formula & symmetry & functional & remark & result \\
\hline
Y3Ga5SnO14 & P321 & r2SCAN & has imaginary modes & largest imaginary phonon frequency -60 cm-1; maximum phonon wavenumber 759 cm-1 \\
KInP2S7 & C2 & r2SCAN & has imaginary modes & largest imaginary phonon frequency -17 cm-1; maximum phonon wavenumber 631 cm-1; frequency of the uppermost LO branch as q → 0 631 cm-1 \\
Ba2SrTi3O9 & Cmm2 & r2SCAN & has imaginary modes & largest imaginary phonon frequency -111 cm-1; maximum phonon wavenumber 798 cm-1 \\
tausonite (SrTiO₃) & - & r2SCAN & has imaginary modes & largest imaginary phonon frequency -86 cm-1; maximum phonon wavenumber 842 cm-1; frequency of the uppermost LO branch as q → 0 773 cm-1 \\
SrRuO₃ & Cm, no. 8 & r2SCAN & has imaginary modes & largest imaginary phonon frequency -40 cm-1 \\
rhombohedral Ca3SiO5 & R3m & r2SCAN & has imaginary modes & largest imaginary phonon frequency -40 cm-1; maximum phonon wavenumber 1039 cm-1; frequency of the uppermost LO branch as q → 0 1038 cm-1 \\
NaSmTiO₄ & P4/nmm, no. 129 & r2SCAN & has imaginary modes & largest imaginary phonon frequency -89 cm-1; maximum phonon wavenumber 908 cm-1; frequency of the uppermost LO branch as q → 0 908 cm-1 \\
BiOS & I4/mmm & r2SCAN+rVV10 & has imaginary modes & largest imaginary phonon frequency -14 cm-1; maximum phonon wavenumber 532 cm-1 \\
C₃HO₆Tb & Pnma, no. 62 & r2SCAN+rVV10 & has imaginary modes & largest imaginary phonon frequency -40 cm-1; maximum phonon wavenumber 3146 cm-1 \\
Ag₅VS₄F₂ & Amm2, no. 38 & r2SCAN & has imaginary modes & largest imaginary phonon frequency -9 cm-1; maximum phonon wavenumber 478 cm-1; frequency of the uppermost LO branch as q → 0 478 cm-1 \\
K₂RaSnTe₄ & I4̄2m, no. 121 & r2SCAN+rVV10 & has imaginary modes & largest imaginary phonon frequency -25 cm-1; maximum phonon wavenumber 183 cm-1; frequency of the uppermost LO branch as q → 0 182 cm-1 \\
Ba₆Mo₃O₁₄ & P3, no. 143 & r2SCAN+U & has imaginary modes & largest imaginary phonon frequency -64 cm-1; maximum phonon wavenumber 907 cm-1 \\
Ca4BiSbS & I4mm & r2SCAN+rVV10 & has imaginary modes & largest imaginary phonon frequency -53 cm-1; maximum phonon wavenumber 441 cm-1; frequency of the uppermost LO branch as q → 0 441 cm-1 \\
NaHf2VF11 & C2/m & r2SCAN+U & has imaginary modes & largest imaginary phonon frequency -52 cm-1; maximum phonon wavenumber 652 cm-1; frequency of the uppermost LO branch as q → 0 650 cm-1 \\
Cu2Cr3NbS8 & C2 & r2SCAN & has imaginary modes & largest imaginary phonon frequency -67 cm-1 \\
BaAl2Si2O8 & P-3 & r2SCAN & has imaginary modes & largest imaginary phonon frequency -19 cm-1; maximum phonon wavenumber 1265 cm-1; frequency of the uppermost LO branch as q → 0 1264 cm-1 \\
K4Fe3F12 & C2/m & r2SCAN+U & has imaginary modes & largest imaginary phonon frequency -201 cm-1; maximum phonon wavenumber 585 cm-1; frequency of the uppermost LO branch as q → 0 585 cm-1 \\
Na₂S & P6₃/mmc, no. 194 & r2SCAN & has imaginary modes & largest imaginary phonon frequency -90 cm-1; maximum phonon wavenumber 334 cm-1; frequency of the uppermost LO branch as q → 0 334 cm-1 \\
BaNiF6 & R-3m & r2SCAN+U & has imaginary modes & largest imaginary phonon frequency -44 cm-1; maximum phonon wavenumber 689 cm-1; frequency of the uppermost LO branch as q → 0 687 cm-1 \\
Ca5P3F & P63/mcm & r2SCAN & has imaginary modes & largest imaginary phonon frequency -40 cm-1; maximum phonon wavenumber 370 cm-1; frequency of the uppermost LO branch as q → 0 370 cm-1 \\
BaSrGeS₄ & P2₁/m, no. 11 & r2SCAN+rVV10 & has imaginary modes & largest imaginary phonon frequency -29 cm-1; maximum phonon wavenumber 439 cm-1; frequency of the uppermost LO branch as q → 0 439 cm-1 \\
Rb₂NaNiF₆ & I4/mmm, no. 139 & r2SCAN+U & has imaginary modes & largest imaginary phonon frequency -71 cm-1; maximum phonon wavenumber 647 cm-1; frequency of the uppermost LO branch as q → 0 647 cm-1 \\
La₂MoO₅ & I4/m, no. 87 & r2SCAN+U & has imaginary modes & largest imaginary phonon frequency -220 cm-1; maximum phonon wavenumber 760 cm-1 \\
SrLa5F17 & Cm & r2SCAN & has imaginary modes & largest imaginary phonon frequency -27 cm-1; maximum phonon wavenumber 458 cm-1; frequency of the uppermost LO branch as q → 0 458 cm-1 \\
CaYAgTeSe₂ & Cmcm, no. 63 & r2SCAN+rVV10 & has imaginary modes & largest imaginary phonon frequency -12 cm-1; maximum phonon wavenumber 223 cm-1; frequency of the uppermost LO branch as q → 0 223 cm-1 \\
CrTiSnO₆ & P4₂nm, no. 102 & r2SCAN+U & has imaginary modes & largest imaginary phonon frequency -51 cm-1; maximum phonon wavenumber 795 cm-1 \\
CuCoP₂O₇ & P1, no. 1 & r2SCAN+U & has imaginary modes & largest imaginary phonon frequency -51 cm-1; maximum phonon wavenumber 1210 cm-1; frequency of the uppermost LO branch as q → 0 1210 cm-1 \\
TiAu2 & I4/mmm & r2SCAN & has imaginary modes & largest imaginary phonon frequency -29 cm-1; maximum phonon wavenumber 251 cm-1 \\
La₃Al₂RhO₉ & P3̄m1, no. 164 & r2SCAN & has imaginary modes & largest imaginary phonon frequency -185 cm-1; maximum phonon wavenumber 814 cm-1 \\
Ta₂B & I4/mcm, no. 140 & r2SCAN & has imaginary modes & largest imaginary phonon frequency -151 cm-1; maximum phonon wavenumber 573 cm-1 \\
TeO2F2 & P4/mmm & r2SCAN+rVV10 & has imaginary modes & largest imaginary phonon frequency -216 cm-1; maximum phonon wavenumber 1023 cm-1; frequency of the uppermost LO branch as q → 0 1017 cm-1 \\
Ag₂Au₃S₃ & C2, no. 5 & r2SCAN+rVV10 & has imaginary modes & largest imaginary phonon frequency -27 cm-1; maximum phonon wavenumber 399 cm-1 \\